DFT results

DFT (r2SCAN) gives Ba3Ge2Si2 (Immm, No. 71) (at 4.5 gigapascals) a N(E) within ~0.2 eV of EF of 0.471 states/eV per atom.
PBEsol0 predicts that InGa4P3Sb2 (Imm2) (-0.8% uniaxial strain along [001]) has a calculated smallest valence-to-conduction band gap at the same k-point of 1.341 eV.
DFT-PBEsol predicts that Bi2CsFe2 (I4/mmm, No. 139) (remark: without LO-TO splitting) has a highest optical phonon frequency at Γ of 229 cm^-1.
hybrid DFT (HSE06) predicts that MgAg2SnS4 (P-42m) has a calculated Eg of 1.63 eV.
DFT (r2SCAN) gives Ag2CdCsF5 (Immm, No. 71) a 50th-percentile optical transition energy of 11.09 eV.
MACE-MPA-0 (machine-learned potential) gives AgGaO8Se2 (C2/m, No. 12) a polycrystalline shear modulus in the Voigt-Reuss-Hill approximation of 15.01 GPa, an isotropic Young's modulus in the Voigt–Reuss–Hill (VRH) scheme of 40.17 GPa, a ν (Hill average) of 0.338, a longitudinal sound velocity vl (polycrystalline) of 3.797 km/s, a polycrystalline transverse sound velocity of 1.879 km/s and a ΘD (elastic) of 254.1 K.
DFT (r2SCAN) predicts that IrNi5 (P-62m) (at 4 GPa) has a volume of 11.1 Å^3/atom.
DFT (r2SCAN) predicts that Al7Nb2Ni2Ta (Cm, No. 8) has a volume of 15.0 Å^3/atom.
DFT (LDA) predicts that rutile VO2 (P42/mnm) has a N(E) within ~0.2 eV of EF of 0.532 states/eV per atom, a spin polarisation of the electronic states near the Fermi level of 83.79 % and a largest local spin magnetic moment μ_spin of 1.118 μB.
DFT (r2SCAN) predicts that Ga4N3P (Amm2) has a density ρ of 5.421 g cm⁻³, a mean nearest-neighbour distance of 2.014 Å, a lattice constant a of 3.359 Å, a b of 6.758 Å and a lattice constant c of 9.497 Å.
When CoPd (Fm-3m) at ambient pressure is measured, the saturation moment per atom is 1.16 μB (extrapolated to 0 K and infinite field, magnetic induction). DFT (LDA) predicts that CoPd (R-3m, No. 166) (at 6 gigapascals) has a net spin moment of 1.06 Bohr magnetons per atom.
rigid-ion Morse (force field) predicts that Rh2O3(II)-type Fe2O3 (ε_biax = -0.75% in the (100) plane) has a ΔE vs. the undeformed cell of 1.493 meV per atom and an average in-plane stress (tensile positive) of -3.466 GPa.